1. Ca4GaP (space group P4/mmm), Al_Ga, with 25% aluminum: HSE12 D(E) averaged from about 0.4 eV below to about 0.4 eV above E_F 0.235 states/eV per atom
2. Ba3Mg2Al7 (space group R-3m): r²SCAN D(E) averaged from about 0.4 eV below to about 0.4 eV above E_F 0.431 states/eV per atom
3. TaNb5C3 (space group R3), neutral V_Ta, 36-atom host supercell: mTASK D(E) averaged from about 0.4 eV below to about 0.4 eV above E_F 0.427 states/eV per atom
4. HfSeTe (space group P2/m): HSE06+D3(BJ) D(E) averaged from about 0.4 eV below to about 0.4 eV above E_F 0.064 states/eV per atom
5. Ba5As2 (space group C2/c), Sr_Ba (4-fold site), with 10% strontium: vdW-DF3-opt2 D(E) averaged from about 0.4 eV below to about 0.4 eV above E_F 0.957 states/eV per atom
6. Ti2IrRhCo2Al2 (space group P-4m2), Cu_Co (site 1 of 2), 1 out of 8: r²SCAN (remark: doubtful) D(E) averaged from about 0.4 eV below to about 0.4 eV above E_F 0.367 states/eV per atom, DOS spin polarization near E_F 57.95 %, total spin magnetic moment of the cell 6.064 μB, highest spin moment of any atom 1.346 μB
7. NaCd4As3 (space group R-3m), Hg_Cd (3-fold site), 1 out of 16: vdW-DF3-opt1 D(E) averaged from about 0.4 eV below to about 0.4 eV above E_F 0.091 states/eV per atom
8. CaRhAl11 (space group P-1), neutral Al interstitial, 26-atom cell: r²SCAN D(E) averaged from about 0.4 eV below to about 0.4 eV above E_F 0.367 states/eV per atom
9. CaCu2Sb2O4Se2 (space group P-1), As_Se, 1 out of 8: LDA D(E) averaged from about 0.4 eV below to about 0.4 eV above E_F 0.358 states/eV per atom
10. Mg2Hf2Pt3 (space group Cm): TASK D(E) averaged from about 0.4 eV below to about 0.4 eV above E_F 0.214 states/eV per atom
11. RuNiCu2Al4 (space group Amm2), Cd substituting for Al (site 1 of 2), 1 in 16: optB88-vdW D(E) averaged from about 0.4 eV below to about 0.4 eV above E_F 0.316 states/eV per atom
12. Ru9Zn7Sb8 (space group Fm-3m): GGA-PBEsol D(E) averaged from about 0.4 eV below to about 0.4 eV above E_F 0.623 states/eV per atom
13. Ag (space group Fm-3m): WC D(E) averaged from about 0.4 eV below to about 0.4 eV above E_F 0.264 states/eV per atom
14. γ-TiAl (space group P4/mmm), Hg substituting for Al, 1 in 16: BEEF-vdW D(E) averaged from about 0.4 eV below to about 0.4 eV above E_F 0.909 states/eV per atom
15. TiMo3S5Se3 (space group Cm), Sb_Mo (site 3 of 3), 1 out of 6: r2SCAN+rVV10 D(E) averaged from about 0.4 eV below to about 0.4 eV above E_F 0.281 states/eV per atom
16. Ba2YMoO6 (space group Fm-3m), La substituting for Y, 1 in 4: vdW-DF3-opt1 D(E) averaged from about 0.4 eV below to about 0.4 eV above E_F 0.378 states/eV per atom
17. Pt3Cu (space group Cmmm), neutral Cu_Pt (next to 4 Cu and 8 Pt), 32-atom host supercell: r²SCAN D(E) averaged from about 0.4 eV below to about 0.4 eV above E_F 0.869 states/eV per atom
18. La3Pt4Zn4 (space group Immm): vdW-DF-cx D(E) averaged from about 0.4 eV below to about 0.4 eV above E_F 0.511 states/eV per atom
19. CaPd12Sn3 (space group P4/mmm), Ga substituting for Sn (site 2 of 2), 1 in 6: LDA D(E) averaged from about 0.4 eV below to about 0.4 eV above E_F 0.621 states/eV per atom
20. Sn2CdTeS2 (space group Cmcm): LDA D(E) averaged from about 0.4 eV below to about 0.4 eV above E_F 0.146 states/eV per atom
21. Hf4SiN3 (space group P63/mmc): WC D(E) averaged from about 0.4 eV below to about 0.4 eV above E_F 0.367 states/eV per atom
22. ScSnO2 (space group R-3m), Mn substituting for Sn, 1 in 7: GGA-PBEsol D(E) averaged from about 0.4 eV below to about 0.4 eV above E_F 0.114 states/eV per atom, DOS spin polarization near E_F -5.98 %, total spin magnetic moment of the cell 3.639 μB, highest spin moment of any atom 3.333 μB
23. Pd13Au3 (space group Amm2), Li_Pd (site 1 of 7), 1 out of 26: GGA-PBEsol D(E) averaged from about 0.4 eV below to about 0.4 eV above E_F 1.393 states/eV per atom
24. SrZnGa (space group Imm2), neutral V_Sr (16-fold site), 24-atom host supercell: r²SCAN D(E) averaged from about 0.4 eV below to about 0.4 eV above E_F 0.379 states/eV per atom
25. Y3AsTe2 (space group P-3m1): HISS D(E) averaged from about 0.4 eV below to about 0.4 eV above E_F 0.410 states/eV per atom
26. Mn3Fe3Ni (space group R3m), neutral Mn_Ni, 28-atom host supercell: BEEF-vdW (remark: doubtful: the cells may be in different spin or electronic states, so their differences needn't come from the stated change) D(E) averaged from about 0.4 eV below to about 0.4 eV above E_F 1.241 states/eV per atom, DOS spin polarization near E_F -18.34 %, total spin magnetic moment of the cell 42.15 μB
27. Hf2V3Mo2 (space group C2/m): r²SCAN D(E) averaged from about 0.4 eV below to about 0.4 eV above E_F 1.265 states/eV per atom
28. CoPdP (space group P4/nmm), Rh substituting for Co, 1 in 8: OFR2 D(E) averaged from about 0.4 eV below to about 0.4 eV above E_F 0.297 states/eV per atom
29. Pt2ZnSi2 (space group C2/m): AM05 D(E) averaged from about 0.4 eV below to about 0.4 eV above E_F 0.271 states/eV per atom
30. Zr6CN (space group P-31c): HSE12 D(E) averaged from about 0.4 eV below to about 0.4 eV above E_F 0.570 states/eV per atom
31. D022 NbPd3, Si_Pd (site 1 of 2), with 16.7% silicon: SCAN D(E) averaged from about 0.4 eV below to about 0.4 eV above E_F 0.598 states/eV per atom
32. CoIn6 (space group P4/mmm), Ga_In (site 1 of 3), 1 out of 24: GGA-PBEsol D(E) averaged from about 0.4 eV below to about 0.4 eV above E_F 0.605 states/eV per atom